Calculated properties

Task: estimate the r²SCAN+rVV10 result for Ba2AuP (I4_1/amd, tetragonal).
Answer: shear elastic modulus 14 GPa and elastic modulus 37 GPa

Task: estimate the Meep, on r²SCAN with the gap of HSE06 result for LuN (F-43m).
Answer: metalens zone efficiency at 532 nm 60 %

Task: estimate the r²SCAN+rVV10 result for Ca4SnTe5 (I4/mmm, tetragonal).
Answer: bulk modulus K 43 GPa

Task: estimate the r²SCAN result for Ti4TaN5 (C2/m, monoclinic).
Answer: E_form -1.77 eV per atom

Q: What does r²SCAN give for MgTiB4 (P6/mmm, hexagonal)?
A: The E_form is -0.64 eV per atom.

Q: What does r²SCAN give for the (331) surface of Ca6Sn2NH (Fm-3m) (remark: may be polar)?
A: The surface energy is 0.93 J/m².

Task: estimate the HSE result for Cu2CdPtO4 (Cmmm) (temperature: 300).
Answer: four-phonon contribution to the total scattering rate of heat-carrying phonons at 300 K (HSE06) 12 % and HSE06 BTE mean free path Λ50 at 50% thermal conductivity accumulation at 300 K 64.2 nm

Q: What does r²SCAN give for tetragonal YOF (P4/nmm, tetragonal)?
A: The shear elastic modulus is 57 GPa and the elastic modulus is 149 GPa.